Calculated properties

Crystal, Space group, System, Functional, Result, observed
CaTiO3, R-3, on the lattice of CaZrO3, DFT-r2SCAN, lowest optical phonon at the zone centre (negative if imaginary) 158.1 cm⁻¹; mean electronic relative permittivity 4.254; long-wavelength refractive index (mean over directions) 2.062; birefringence (extraordinary less ordinary index) -0.282, "unstrained CaTiO3 (Pnma): electronic permittivity 6 (300 K), refractive index 2.35 (average over directions); unstrained CaTiO3 (perovskite, orthorhombic, Pnma): size of the birefringence 0.002 (single crystal, at 589 nm)"
MgO, "P6₃mc, No. 186", -, PET-OMat-S (machine-learned potential), lowest optical phonon at the zone centre (negative if imaginary) 50.54 cm⁻¹, -
Au₂ZnSiS₄, "Pmn2₁, No. 31", (001) in-plane biaxial strain of -2.4%, DFT-r2SCAN, lowest optical phonon at the zone centre (negative if imaginary) -33.62 cm⁻¹, -
β-Mg₂P₂O₇, -, -, PET-OMat-S (machine-learned potential), lowest optical phonon at the zone centre (negative if imaginary) 55.74 cm⁻¹, -